According to r2SCAN+rVV10, K<sub>3</sub>HoBi<sub>2</sub>Se<sub>6</sub> (C2/m, No. 12) has a V/N of 29 Å3/atom.

According to r2SCAN meta-GGA, NiCuZn (C2/c, No. 15) has a V/N of 12 Å3/atom.

At the r2SCAN meta-GGA level, MnCo<sub>2</sub>PtN (P4/mmm, No. 123) shows a V/N of 11 Å3/atom.

According to r2SCAN meta-GGA, Ni<sub>3</sub>IrPt<sub>4</sub> (I4/mmm, No. 139) has a V/N of 14 Å3/atom.

At the r2SCAN meta-GGA level, SrNi2GeAs (I4mm) shows a V/N of 18 Å3/atom.

At the r2SCAN meta-GGA level, La<sub>2</sub>PdGa<sub>3</sub>Al<sub>4</sub> (P-4m2, No. 115) shows a V/N of 20 Å3/atom.

According to r2SCAN meta-GGA, MnAu<sub>14</sub>Ga (Amm2, No. 38) has a V/N of 17 Å3/atom.

At the r2SCAN meta-GGA level, MgTi (Cmme, No. 67) shows a V/N of 19 Å3/atom.

At the r2SCAN meta-GGA level, Sr<sub>2</sub>Ag<sub>2</sub>Zn<sub>3</sub> (C2/m, No. 12) shows a V/N of 25 Å3/atom.

At the r2SCAN+rVV10 level, KRuH<sub>2</sub>Br<sub>8</sub> (C2/m, No. 12) shows a V/N of 28 Å3/atom.

At the r2SCAN meta-GGA level, Sr2NiPt2 (Immm) shows a V/N of 22 Å3/atom.

According to r2SCAN meta-GGA, FeCo<sub>5</sub> (Cmmm, No. 65) has a V/N of 11 Å3/atom.